{"compound": "Al3GaTi2O10", "space_group": "Cm", "method": "r2SCAN meta-GGA", "formation energy per atom [eV atom⁻¹]": -3.14}
{"compound": "Li2BaGeO4", "space_group": "I-42m", "method": "rVV10", "remark": "doubtful: it includes the strain energy of another functional's geometry", "formation energy per atom [eV atom⁻¹]": -2.33}
{"compound": "BaSe2O5", "space_group": "C2/c", "method": "SevenNet-l3i5+D3(BJ) (machine-learned potential)", "formation energy per atom [eV atom⁻¹]": -1.51}
{"compound": "Ti6CuGa2", "space_group": "P-62m", "method": "BEEF-vdW", "formation energy per atom [eV atom⁻¹]": -0.23}
{"compound": "CoNiCuAl2", "space_group": "P3m1", "method": "mBEEF", "remark": "doubtful: it includes the strain energy of another functional's geometry", "formation energy per atom [eV atom⁻¹]": -0.31}
{"compound": "ScAlTa2O8", "space_group": "Cmmm", "method": "SOGGA", "remark": "doubtful: it includes the strain energy of another functional's geometry", "formation energy per atom [eV atom⁻¹]": -3.03}
{"compound": "CuAl2-type Ta2Ni", "method": "SevenNet-l3i5 (machine-learned potential)", "formation energy per atom [eV atom⁻¹]": -0.25}
{"compound": "Sn6SiO8", "space_group": "F-43m", "method": "OFR2", "remark": "doubtful: it includes the strain energy of another functional's geometry", "formation energy per atom [eV atom⁻¹]": -1.57}
{"compound": "YAsS", "space_group": "Pnma", "method": "PET-MAD-S 1.6 (machine-learned potential)", "formation energy per atom [eV atom⁻¹]": -1.83}
{"compound": "ZrTi3N2", "space_group": "Amm2", "method": "DFT (PBEsol)", "formation energy per atom [eV atom⁻¹]": -1.41}
{"compound": "TaNb3Ir5", "space_group": "Imm2", "method": "DFT (PBEsol)", "formation energy per atom [eV atom⁻¹]": -0.51}
{"compound": "La3CSb", "space_group": "P63/mmc", "method": "r2SCAN+SOC", "formation energy per atom [eV atom⁻¹]": -0.79}
{"compound": "Co3IrAl2Ga2", "space_group": "Pmmm", "method": "r2SCAN meta-GGA", "formation energy per atom [eV atom⁻¹]": -0.44}
{"compound": "Mg5NiZn4", "space_group": "P4/mmm", "method": "PET-OMat-S (machine-learned potential)", "formation energy per atom [eV atom⁻¹]": -0.10}
{"compound": "Li2CdSiTe2Se2", "space_group": "C2", "method": "rMS-RPBEl", "formation energy per atom [eV atom⁻¹]": -0.67}
{"compound": "Cu4Zn2SiGeS8", "space_group": "Amm2", "method": "HSE06 hybrid DFT", "formation energy per atom [eV atom⁻¹]": -0.63}
{"compound": "Al2SbP", "space_group": "I-42d", "method": "SevenNet-0 (machine-learned potential)", "formation energy per atom [eV atom⁻¹]": -0.30}
{"compound": "Ta6Ni7", "space_group": "R-3m", "method": "r2SCAN meta-GGA", "formation energy per atom [eV atom⁻¹]": -0.25}
{"compound": "La2PdAs", "space_group": "Cmcm", "method": "MACE-MPA-0 (machine-learned potential)", "formation energy per atom [eV atom⁻¹]": -1.16}
{"compound": "YScAu2Ge2", "space_group": "P3m1", "method": "r2SCAN meta-GGA", "formation energy per atom [eV atom⁻¹]": -0.86}
{"compound": "Sc3Pt2In", "space_group": "P4/mmm", "method": "HSE06 hybrid DFT", "remark": "doubtful: it includes the strain energy of another functional's geometry", "formation energy per atom [eV atom⁻¹]": -1.11}
{"compound": "LaAgZn2", "space_group": "Fm-3m", "method": "SevenNet-l3i5 (machine-learned potential)", "formation energy per atom [eV atom⁻¹]": -0.28}
{"compound": "Pt5Pd", "space_group": "P4/mmm", "method": "MACE-MPA-0 (machine-learned potential)", "formation energy per atom [eV atom⁻¹]": -0.01}
{"compound": "GaBiTe2", "space_group": "R-3m", "method": "r2SCAN meta-GGA", "formation energy per atom [eV atom⁻¹]": -0.20}